Calculated properties

r²SCAN predicts that ScMgCuP2 (P3m1) has a net moment of 0.00 μB per atom.
PBE predicts that cubic Hf$_{4}$Os$_{3}$Ir$_{2}$Sb$_{4}$ (P$\bar{4}$3m) has a density of 13.74 g/cm³, an energy above competing phases of 183 meV/atom and a cohesive energy of 6.30 eV/atom.
r²SCAN+U gives cubic K$_{2}$CoF$_{6}$ (Fm$\bar{3}$m) an energy of formation of -2.42 eV per atom.
r²SCAN gives BaCu2SiO4 (I4/mcm) a volume of 16.2 Å³ per atom.
r²SCAN gives tetragonal Gd$_{2}$ScSi$_{2}$ (P4/mbm) an energy of formation of -0.79 eV per atom.
r²SCAN gives hexagonal ScNbS$_{2}$ (P6$_{3}$/mmc) a net moment of 0.00 μB per atom.
r²SCAN gives Y3Zn3N5 (R3m) an energy of formation of -1.10 eV per atom.
HSE06 predicts that cubic Mg$_{3}$In$_{2}$Si$_{3}$O$_{12}$ (Ia$\bar{3}$d) has a calculated band gap of 5.35 eV.
r²SCAN+rVV10 gives rhombohedral K$_{4}$CuF$_{5}$ (R$\bar{3}$m) a net moment of 0.00 μB per atom.
PBE predicts that hexagonal GdRu$_{3}$B$_{2}$ (P6/mmm) has an energy of formation of -0.45 eV per atom.
When NbO2F (Pm-3m) is measured, the density is 4 g/cm³. r²SCAN gives hexagonal NbO$_{2}$F (P6/mmm) a density of 3.61 g/cm³ and a cohesive energy of 6.19 eV/atom.
r²SCAN predicts that orthorhombic MnCrS$_{2}$Cl (Pnma) has a net moment of 0.40 μB per atom.
r²SCAN gives LaY2Ni9 (R-3m) a volume of 14.4 Å³ per atom.
Experiment gives VS (B8, P63/mmc) a formation enthalpy of -188 kJ/mol (298 K). r²SCAN+rVV10 predicts that VS (Cmcm) has an energy of formation of -1.33 eV per atom.
HSE06 gives monoclinic K$_{3}$LiCu$_{2}$As$_{2}$ (C2/m) a calculated least direct gap of 1.86 eV, a density of 3.18 g/cm³ and an energy above competing phases of 15 meV/atom.
r²SCAN gives tetragonal CePt$_{2}$Al$_{2}$ (P4/nmm) a net moment of 0.00 μB per atom.
HSE06 gives CaMg2GaN3 (P63/mmc) a calculated band gap of 1.14 eV.
HSE06 predicts that beta-HfNBr has a net moment of 0.00 μB per atom.
r²SCAN gives triclinic Li$_{3}$MgTaO$_{5}$ (P$\bar{1}$) an energy of formation of -2.76 eV per atom.
r²SCAN gives orthorhombic CuMnSe$_{2}$ (Pna2$_{1}$) a largest atomic moment of 4.07 μB, a magnetisation of 0.52 T, a size of the spin polarisation at Fermi level of 100 % and a lead of parallel spins over the best other order of 65 meV per magnetic atom.
r²SCAN+D4 gives triclinic BiAuF$_{8}$ (P$\bar{1}$) a density of 5.72 g/cm³.
r²SCAN with spin-orbit coupling predicts that Tl2AgBSe4 (P-1) has a spin splitting at the valence edge in r2SCAN of 0.000 meV, a Rashba coefficient of the valence edge in r2SCAN of 0.00 eV Å, a spin splitting at the conduction edge in r2SCAN of 0.000 meV, a Rashba coefficient of the conduction edge in r2SCAN of 0.00 eV Å and a valley splitting of the valence edge in r2SCAN of 0.000 meV.
r²SCAN predicts that orthorhombic Gd$_{2}$O$_{3}$ (Pnma) has a net moment of 0.00 μB per atom.
r²SCAN predicts that tetragonal CuFeSe$_{2}$ (P$\bar{4}$2m) has a net moment of 0.00 μB per atom.